First-principles data

Within HSE06, B on Si's site next to P on Si's site in alpha-quartz SiO2 in P3221 (charge -1, spin 1/2, about C1 symmetry, nucleus: O with 1 B at 1.46 Å and 1 Si at 1.59 Å, 3.82 Å from the atom with the most spin) (remark: this charge is never the stable one) is found to have an oxygen-17 hyperfine interaction tensor eigenvalue closest to zero of -3.83 MHz, a ¹⁷O A-tensor eigenvalue of intermediate magnitude of -3.92 MHz, a largest-magnitude principal value of the ¹⁷O hyperfine tensor of -10.7 MHz and a core-polarization contribution to the ¹⁷O isotropic hyperfine coupling constant of 1.70 MHz.
Ta on Hf's site in monoclinic HfO2 in P21/c (charge 0, spin 1/2, about C1 symmetry, nucleus: O with 1 Ta at 2.01 Å and 2 Hf at 2.07 to 2.13 Å, 2.01 Å from the atom with the most spin) was studied in HSE06, where its oxygen-17 hyperfine interaction tensor eigenvalue closest to zero equals -1.66 MHz, its ¹⁷O A-tensor eigenvalue of intermediate magnitude equals 6.43 MHz, its largest-magnitude principal value of the ¹⁷O hyperfine tensor equals 8.78 MHz and its core-polarization contribution to the ¹⁷O isotropic hyperfine coupling constant equals 0.29 MHz.